DFT results

The reaction Si-H* + MoO2Cl2 → Si-Cl* + MoHO2Cl on H–Si(110) (every top-layer Si singly H-terminated) (lateral cell area: 1.25 nm²) was studied in r2SCAN+rVV10, where its bond distance of the new Si-Cl bond in the final state equals 2.09 Å. Within r2SCAN+rVV10, the etch step (*O)3SiF + HCl(g) → (*O)2SiClF + *OH (HCl breaking the Si-O back bond) on α-cristobalite SiO2(101) with 4.9 F per nm² (1.63 nm² cell) is found to have a r(Si–Cl) (newly formed bond, product) of 2.04 Å and a r(O–H) (newly formed bond, product) of 0.96 Å.